First-principles data

cubic HfZrFeRu (F-43m) was studied in r²SCAN, where its imaginary part of the interband dielectric function at 3 eV equals 22 and its imaginary part of the interband dielectric function at 5 eV equals 12.
Y4PtAg3 (P4/mmm) was studied in r²SCAN, where its imaginary part of the interband dielectric function at 3 eV equals 5.1 and its imaginary part of the interband dielectric function at 5 eV equals 8.0.
TiTaCr (Imma) was studied in r²SCAN, where its imaginary part of the interband dielectric function at 0.5 eV equals 80, its imaginary part of the interband dielectric function at 0.75 eV equals 43, its imaginary part of the interband dielectric function at 1 eV equals 37, its imaginary part of the interband dielectric function at 1.25 eV equals 37, its imaginary part of the interband dielectric function at 1.5 eV equals 41 and its imaginary part of the interband dielectric function at 2 eV equals 29.
Within r²SCAN, TiNi6Cu (P4/mmm) is found to have an imaginary part of the interband dielectric function at 0.5 eV of 63, an imaginary part of the interband dielectric function at 0.75 eV of 64, an imaginary part of the interband dielectric function at 1 eV of 52, an imaginary part of the interband dielectric function at 1.25 eV of 43, an imaginary part of the interband dielectric function at 1.5 eV of 42 and an imaginary part of the interband dielectric function at 2 eV of 36.
Y3Ir8In (R3m) was studied in r²SCAN, where its imaginary part of the interband dielectric function at 0.5 eV equals 88, its imaginary part of the interband dielectric function at 0.75 eV equals 65, its imaginary part of the interband dielectric function at 1 eV equals 55, its imaginary part of the interband dielectric function at 1.25 eV equals 45, its imaginary part of the interband dielectric function at 1.5 eV equals 40 and its imaginary part of the interband dielectric function at 2 eV equals 39.
orthorhombic Ti₄FeN₂ (Cmcm) was studied in r²SCAN, where its imaginary part of the interband dielectric function at 0.5 eV equals 41, its imaginary part of the interband dielectric function at 0.75 eV equals 37, its imaginary part of the interband dielectric function at 1 eV equals 30, its imaginary part of the interband dielectric function at 1.25 eV equals 26, its imaginary part of the interband dielectric function at 1.5 eV equals 25 and its imaginary part of the interband dielectric function at 2 eV equals 23.
Within r2SCAN+rVV10, tetragonal ordered YSb₀.₈P₀.₂ (I4/mmm) is found to have an imaginary part of the interband dielectric function at 0.5 eV of 5.4, an imaginary part of the interband dielectric function at 0.75 eV of 2.3, an imaginary part of the interband dielectric function at 1 eV of 8.0, an imaginary part of the interband dielectric function at 1.25 eV of 14, an imaginary part of the interband dielectric function at 1.5 eV of 13 and an imaginary part of the interband dielectric function at 2 eV of 11.
Within r²SCAN, cubic Y₂RhIr (Fm-3m) is found to have an imaginary part of the interband dielectric function at 3 eV of 7.5 and an imaginary part of the interband dielectric function at 5 eV of 12.
Within r²SCAN, orthorhombic CeNi₄Si (Cmmm) is found to have an imaginary part of the interband dielectric function at 0.5 eV of 69, an imaginary part of the interband dielectric function at 0.75 eV of 56, an imaginary part of the interband dielectric function at 1 eV of 55, an imaginary part of the interband dielectric function at 1.25 eV of 46, an imaginary part of the interband dielectric function at 1.5 eV of 35 and an imaginary part of the interband dielectric function at 2 eV of 21.
Within r²SCAN, tetragonal Ba₂PdPt₃Sb₄ (P-4m2) is found to have an imaginary part of the interband dielectric function at 3 eV of 8.4 and an imaginary part of the interband dielectric function at 5 eV of 7.8.
orthorhombic LaPdSnGe (Cmcm) was studied in r²SCAN, where its imaginary part of the interband dielectric function at 0.5 eV equals 37, its imaginary part of the interband dielectric function at 0.75 eV equals 27, its imaginary part of the interband dielectric function at 1 eV equals 24, its imaginary part of the interband dielectric function at 1.25 eV equals 18, its imaginary part of the interband dielectric function at 1.5 eV equals 18 and its imaginary part of the interband dielectric function at 2 eV equals 16.
Within r²SCAN, orthorhombic HfZrSi (Fmmm) is found to have an imaginary part of the interband dielectric function at 3 eV of 16 and an imaginary part of the interband dielectric function at 5 eV of 8.2.